Crystal, Symmetry, Functional, Bulk modulus [GPa]
Sr2AuGa3Sn4, P-4m2, r²SCAN, 52